DFT results

Calculations on Ca/Ti co-substituted wurtzite GaN with cation-site fractions of 4.17% Ca and 4.17% Ti (stress-free, one quasi-random Ga44Ca2Ti2N48 cell) with r2SCAN+rVV10 (remark: not checked against measurements) yield a thickness coupling coefficient kt² of 2.1 %.
Calculations on gadolinium-doped wurtzite GaN (16.7% of cation sites) ((0001) film at +1% biaxial strain, one quasi-random Ga40Gd8N48 cell) with DFT (r2SCAN) (remark: not checked against measurements) yield a thickness coupling coefficient kt² of 5.3 %.
Calculations on wurtzite Al0.83Sc0.17N with compensating vacancies on 4.17% of the cation sites and compensating vacancies on 4.17% of the N sites (stress-free, one quasi-random Al38Sc8N46 cell) with DFT (PBEsol) (remark: the same calculation in r2SCAN+rVV10 missed its lab check) yield a thickness coupling coefficient kt² of 18.7 %.
With DFT (r2SCAN), we obtain for Zn/Zr co-substituted wurtzite Al0.75Sc0.25N with cation-site fractions of 4.17% Zn and 4.17% Zr (stress-free, one quasi-random Al32Sc12Zr2Zn2N48 cell) (remark: the same calculation in r2SCAN+rVV10 missed its lab check) a thickness coupling coefficient kt² of 16.2 %.
With DFT (r2SCAN), we obtain for chromium-doped wurtzite AlN (16.7% of cation sites) (stress-free, one quasi-random Al40Cr8N48 cell) (remark: the same calculation in r2SCAN+rVV10 missed its lab check; the gap is narrow, which makes responses unsure) a thickness coupling coefficient kt² of 6.9 %.
With r2SCAN+rVV10, we obtain for Mg/Ta co-substituted wurtzite AlN with cation-site fractions of 25% Mg and 12.5% Ta (stress-free, one quasi-random Al30Mg12Ta6N48 cell) (remark: this method missed its lab check) a thickness coupling coefficient kt² of 15.4 %.
Calculations on Ca/Hf co-substituted wurtzite AlN with cation-site fractions of 16.7% Ca and 16.7% Hf ((0001) film at -1% biaxial strain, one quasi-random Al32Ca8Hf8N48 cell) with DFT (r2SCAN) (remark: the same calculation in r2SCAN+rVV10 missed its lab check) yield a thickness coupling coefficient kt² of 7.0 %.
Calculations on wurtzite AlN with Be on 6.25% of the cation sites and compensating vacancies on 2.08% of the N sites (stress-free, one quasi-random Al45Be3N47 cell) with DFT (LDA) (remark: the same calculation in r2SCAN+rVV10 missed its lab check) yield a thickness coupling coefficient kt² of 8.7 %.
Calculations on wurtzite AlN with Gd on 33.3% of the cation sites ((0001) film at 0% biaxial strain, one quasi-random Al32Gd16N48 cell) with r2SCAN+rVV10 (remark: this method missed its lab check) yield a thickness coupling coefficient kt² of 10.2 %.
With DFT (PBEsol), we obtain for hexagonal wurtzite Al0.75Sc0.25N with compensating cation and N vacancies at sublattice site fractions of 4.17% and 4.17% respectively (stress-free, one quasi-random Al34Sc12N46 cell) (remark: the same calculation in r2SCAN+rVV10 missed its lab check) a thickness coupling coefficient kt² of 29.1 %.
Calculations on wurtzite Al0.83Sc0.17N with In on 16.7% of the cation sites (stress-free, one quasi-random Al32Sc8In8N48 cell) with DFT (r2SCAN) (remark: the same calculation in r2SCAN+rVV10 missed its lab check) yield a thickness coupling coefficient kt² of 8.8 %.
With DFT (PBEsol), we obtain for wurtzite AlN with Ti on 4.17% of the cation sites and C on 4.17% of the anion sites (stress-free, one quasi-random Al46Ti2C2N46 cell) (remark: the same calculation in r2SCAN+rVV10 missed its lab check) a thickness coupling coefficient kt² of 7.9 %.
With DFT (PBEsol), we obtain for gadolinium-doped wurtzite GaN (25% of cation sites) (stress-free, one quasi-random Ga36Gd12N48 cell) (remark: not checked against measurements) a thickness coupling coefficient kt² of 6.4 %.
With DFT (r2SCAN), we obtain for Ca/Zr co-substituted wurtzite AlN with cation-site fractions of 16.7% Ca and 16.7% Zr ((0001) film at -3% biaxial strain, one quasi-random Al32Ca8Zr8N48 cell) (remark: the same calculation in r2SCAN+rVV10 missed its lab check) a thickness coupling coefficient kt² of 3.3 %.
With r2SCAN+rVV10, we obtain for scandium-doped wurtzite GaN (66.7% of cation sites) (stress-free, one quasi-random Sc32Ga16N48 cell) (remark: not checked against measurements) a thickness coupling coefficient kt² of 34.1 %.
Calculations on wurtzite GaN with Ca on 8.33% of the cation sites and Si on 8.33% of the cation sites ((0001) film at +2% biaxial strain, one quasi-random Ga40Ca4Si4N48 cell) with DFT (LDA) (remark: not checked against measurements) yield a thickness coupling coefficient kt² of 4.2 %.